Task: estimate the r2SCAN+rVV10 result for EuBiThO5 (space group P4/nmm) (remark: the magnetic order is undecided).
Answer: net spin moment 0.7 μB/atom